Simulation summary

Within PBEsol ΔSCF on r2SCAN geometries, a Va(O)-Hf(Y) pair in cubic Y₂O₃ (Ia-3) (charge +1, on the Y site with 6 O at 2.25 to 2.33 Å, atom: Hf with 5 O at 2.07 to 2.19 Å, part of the defect) (remark: such values missed their lab check, which had only other elements; the frozen core may make Hf's shifts 10 to 20% too large) is found to have a Hf 4f binding energy minus that of hafnium substituting for yttrium in charge state +1 of -0.56 eV.
a bilayer of α-In2Se3-type Ga2S3 (fourfold side down) sliding from AbBcA BaAcB to AbBcA CbBaC stacking (sites lettered from the bottom, anions in capitals) was studied in rev-vdW-DF2 (remark: not checked against measurements; this method probably binds layers somewhat too strongly), where its interlayer binding energy (in AbBcA BaAcB stacking) equals 16.54 meV/Å².
Within r²SCAN, a N(P)-Be(In) pair in zinc-blende InP (F-43m) (charge +2, Cs symmetry, local vibrational mode: the 8th highest of 9 found about its light atoms, in a phonon gap) (remark: its lab check passed, but had no case like this) is found to have a harmonic frequency ω of 209 cm-1 and a harmonic wavenumber after ¹⁴N → ¹⁵N isotopic substitution at the defect N atom of 207 cm-1.
the reaction in water in which H₂O₂ oxidizes the Si–H bond of Si(SiH₃)₂(OH)–H (a molecular model of silicon) (3 additional explicit water molecules, 1 M etchant, stepwise oxidation) was studied in ωB97M-V/SMD//B3LYP-D4 (remark: this method missed its lab check; the change with temperature is unreliable), where its log10 of the per-bond transition state theory rate in s⁻¹ at 80 °C in 1 M etchant equals -7.6.
Within PBEsol on rescaled r2SCAN geometries, the Ti-Ti pair (Ti on Al's site) in RuAl (Pm-3m) (CsCl type structure, 108-site supercell, 5.20 Å apart, on lattice sites 5.17 Å apart, sharing 1 host neighbour) (remark: not checked against measurements) is found to have a binding energy (positive for attraction) of -0.033 eV.
The band of the antisymmetric N-H stretch of weakly hydrogen-bonded NH2 bonded to Si (5 modes per cell) at the reacting site before the step N-MoF5* + N2H4 → N-MoF4(NHNH2)* + HF (earlier: MoF6 binds at N-H and loses F as HF; one surface proton had also moved) on β-Si₃N₄(0001) functionalized with NH₂ at 6.0/nm² and NH at 6.0/nm² (1.5 nm² per periodic cell) was studied in PBEsol (remark: such values missed their lab check in r2SCAN+rVV10), where its harmonic band position averaged over modes with intensities as weights equals 3513 cm-1.
Pb(Cu) in Cu₂O (Pn-3m) was studied in HSE06, where its zero-phonon transition energy for hole capture by the q = 0 defect equals 1.35 eV, its reorganisation energy λ for hole capture by a centre of charge 0 equals 0.14 eV, its mean phonon energy of the q → q + 1 hole-capture transition with q = 0 equals 50 meV, its classical nonradiative hole-trapping barrier (defect charge 0 before capture) equals 2.68 eV, its free-to-bound emission peak (radiative hole capture, initial q = 0) equals 1.21 eV and its emission linewidth at room temperature for hole capture by the 0 charge state equals 0.23 eV.
Within HSE06, an Y(Zr)-Al(Zr) pair in HfZrO₄ (Pc) (polar orthorhombic phase, Hf and Zr in alternate (001) planes, charge -1, spin 1/2, about C1 symmetry, nucleus: Hf with 7 O at 2.06 to 2.32 Å, 3.58 Å from the atom with the most spin) (remark: this charge is never the stable one; the isotropic part lacks core polarization) is found to have a ¹⁷⁷Hf Fermi contact hyperfine interaction of -4.50 MHz and a ¹⁷⁷Hf dipolar HFC A_dip (A∥ = A_iso + 2A_dip) of 0.31 MHz.
Within RPBE, Sb substituting for Si at the coincidence interface of C54 TiSi2(001) with Ta-terminated WC-type TaN(0001) (one solute atom per 1.38 nm², matched at 7:19 surface cells, rotated by 4.2°, TaN strained by -1.2% and -1.8%, with a the shortest axis and c the longest) (remark: not checked against measurements; an idealized interface, with no sites tried inside the TaN) is found to have a min E_seg vs. substitutional solute in bulk TiSi₂ (E_seg < 0: segregation favored) of -0.39 eV.
An O atom (neighbours Ga at 1.82 Å (which has 5 O), Zn at 1.95 Å (5 O), In at 2.21 Å (6 O)) in amorphous In-Ga-Zn oxide (In:Ga:Zn = 3:1:1) (defect-free, quenched sample 7, 1 eV broadening, energy scale calibrated to ZnO's measured peak) was studied in r2SCAN with half a core hole (remark: such values missed their lab check; a learned potential made the glass), where its onset energy of the oxygen K-edge NEXAFS spectrum at the 0.25 Mb level equals 532.03 eV, its absorption-weighted mean photon energy ⟨E⟩ at the O K edge from 528 to 548 eV equals 539.01 eV, its oxygen K-edge absorption peak energy (1st of 3 peaks) equals 534.6 eV, its O K-edge XAS peak position (peak 2 of 3) equals 537.5 eV and its O K-edge photoabsorption peak location (no. 3 of 3) equals 542.3 eV.
Within r2SCAN+rVV10 on rev-vdW-DF2 geometries, an ordered monolayer of the phosphonic acid C18H39O3P (R-PO(OH)2 → RPO3H* + H*, R = octadecyl, H* on a surface anion) on uncoated rutile-phase GeO₂(110) (areal density 2.8 nm⁻², 1-molecule supercell) (remark: not checked against measurements; sensitive to the slab's thickness) is found to have an average reaction energy per adsorbate (uncoated surface and gas as reference, negative = favourable) of -4.85 eV.
the first-order saddle point along the gas-phase abstraction path from BBr₃ + GeH₃ to BBr₂ + GeH₃Br (on the doublet surface) was studied in ωB97X-D3(BJ), where its magnitude of the imaginary vibrational frequency equals 112 cm-1, its length of the extra boron-germanium bond connecting the two reaction partners equals 2.75 Å, its Mayer bond order of the additional B–Ge bond between the two reactants equals 0.23, its Hirshfeld fragment charge (first reactant) equals -0.18 e and its N_α − N_β on the first reactant fragment equals 0.85.
A Kᵢ-Al(Si) pair in α-quartz SiO₂ (P3₂21) (charge 0, atom: O with 1 Si at 1.58 Å, 1 Al at 1.76 Å and 1 K at 2.38 Å, 1.8 Å from the defect) was studied in PBEsol ΔSCF on r2SCAN geometries (remark: such values missed their lab check), where its O 1s core-level shift relative to the perfect crystal equals -1.11 eV.
Within HSE06, a Va(Ga)-In(Ga) pair in wurtzite GaN (charge 0, spin 3/2, about Cs symmetry, nucleus: N with 3 Ga at 1.92 to 1.93 Å, 3.61 Å from the atom with the most spin, mean of 2 alike) is found to have a ¹⁴N isotropic hyperfine coupling constant of 12.6 MHz, a ¹⁴N anisotropic hyperfine constant b (A∥ = a + 2b) of 12.2 MHz, a C_Q(¹⁴N) of 3.84 MHz, an EFG asymmetry (V_xx − V_yy)/V_zz of 0.04, a site spin magnetisation (Voronoi-cell integration) of 0.799 electrons and a net s-electron spin within the atom's projector augmented-wave sphere of 0.023 electrons.
Li on Al's site next to Li on Al's site in wurtzite AlN (P63mc) (in its lowest form at each charge) was studied in r²SCAN (remark: the pair may not be bound; not checked against measurements), where its relaxation volume for q = -2, E_F at the VBM equals 7.2 Å^3, its relaxation volume for q = -2, E_F at the CBM equals -6.3 Å^3, its dΔE_f/dε for (001) in-plane biaxial strain (positive in tension), q = -2, ε_F = 0 at the VBM equals -400 meV/%, its strain derivative of the defect formation energy for uniaxial stress along [100] (tensile strain positive), charge state -2, E_F at the VBM, minimum over defect orientations equals -166 meV/% and its upper limit over orientations of the formation energy vs. tensile strain slope, uniaxial stress along [100], charge -2, Fermi energy at the valence band edge equals -132 meV/%.
the In_As point defect near the HfO₂/In-terminated InAs(001) heterointerface (1.1 Å into the InAs from interface 2, the lower cation-terminated (001) face of InAs against HfO2, at a site bonded to 4 In) was studied in HSE06 (remark: one site in one model; one charge is only metastable; this method missed its lab check), where its vertical CTL from q = -1 to q = -2 with respect to the InAs VBM equals 1.05 eV, its E_relax after vertical transition (-1 → -2) equals 0.30 eV, its vertical CTL from q = -2 to q = -1 with respect to the InAs VBM equals 0.48 eV, its E_relax after vertical transition (-2 → -1) equals 0.27 eV and its ΔQ (-1/-2) equals 3.8 amu^½ Å.
Within r²SCAN, the 16 non-hydroxyl O atoms (those within 4 Å of the defect) at interstitial H (charge +1; as a hydroxyl; nearest metals Ga at 2.3 Å, Zn at 2.4 Å, Zn at 2.8 Å, Ga at 3.0 Å and Ga at 3.3 Å) in amorphous gallium zinc oxide with an atomic Ga:Zn ratio of 5:1 (remark: not checked against measurements; a learned potential made the glass; without the cell's charged background, about 0.2 eV higher per unit of positive charge) is found to have a mean initial-state O 1s core-level shift (CLS) in binding energy vs. the same atoms without the defect of 0.22 eV.
Pd(100) with one Pd atom 3.9 Å below the surface replaced by Ir was studied in rev-vdW-DF2 (remark: this method missed its lab check on pure metals), where its substitutional energy of Ir at the Pd site (μ_Ir and μ_Pd from the pure solids) equals 0.32 eV.
Within B3LYP-D4/C-PCM, the third transition state in the aqueous cleavage of the Ge-Ge bond of GeH(OH)2-GeH3 (a cluster model of germanium) by OH⁻ with N(CH3)4⁺ (3 further explicit waters, etchant at 1 mol/L, its parts already together, associative path; at this point: H transfer) is found to have a Ge–Ge(leaving group) distance of 4.231 Å and a magnitude of the imaginary vibrational frequency of 1387 cm-1.
Within RPBE//r2SCAN+rVV10, the surface obtained from clean α-Al₂O₃(1-102) by exchanging 4.1 O/nm² for 2 Br apiece (1.22 nm² slab cell) (remark: a rebuilt layer, which a real surface needn't reach) is found to have a vacuum level shift relative to the unmodified surface, referenced to the electrostatic potential deep in the slab of 1.60 eV.
The ligand transfer F* + NbCl5 → Cl* + NbFCl4, which hands Cl to a top Ga atom (originally bonded to 5 F) on 5-coordinated surface site of GaF₃ (01-12) (2.01 nm² slab cell) was studied in r2SCAN+rVV10 (remark: not checked against measurements; the ligand ends on another atom), where its energy change from the most tightly bound state found to the separated products equals 1.95 eV.
Within HISS, amorphous indium zinc oxide (1:1 In:Zn) with one O replaced by F (fourfold oxygen site, bonds of 1.93, 1.95 and 2.18 Å to Zn and 2.05 Å to In before defect formation) (remark: a learned potential made the glass; not checked against measurements; one site in one model) is found to have a Fermi level, counted upwards from the conduction band minimum, at which the ion takes two electrons and parts into a neutral O vacancy and a distant ion (charge +1) of 0.15 eV.
Within ωB97M-V/SMD//B3LYP-D4, the HF + Al(OH)₂(AsH₂)(H₂O) reaction yielding AsH₃ + AlF(OH)₂(H₂O) in water (undissociated species, c = 1 mol/L, pure H2O as implicit solvent only) (remark: checked against only a few measurements; the continuum hydrates HF too weakly) is found to have a reaction free energy at 25 °C of -142.4 kJ/mol and an electronic energy change of the reaction of -135.2 kJ/mol.
Within HSE06 (relaxed in HSE06), a substitutional chlorine impurity (Cl_O) in amorphous In-Ga-Zn-O of composition In:Ga:Zn = 1:3:2 (O site originally coordinated by two Ga at 1.82 and 1.88 Å and one Zn at 1.94 Å) (remark: a learned potential made the glass; not checked against measurements; one site in one model) is found to have a Fermi level, counted upwards from the conduction band minimum, at which the ion takes two electrons and parts into a neutral O vacancy and a distant ion (charge +1) of 0.06 eV.